Calculated properties

Task: estimate the rev-vdW-DF2 result for the band of the W-O stretch of OH bonded to Ga and W (mixed with the bend of OH bonded to Ga and In; one mode per cell) at the reacting site before the step O-H* + O-WF5* → (O)2WF4* + HF (earlier: WF6 binds at O-H and loses F as HF) on amorphous InGaZnO4 with 6.9 OH per nm² (1.2 nm² cell) (remark: not checked against measurements; one small patch, and a learned potential made the glass).
Answer: out-of-plane IR intensity per cell 4.5 km/mol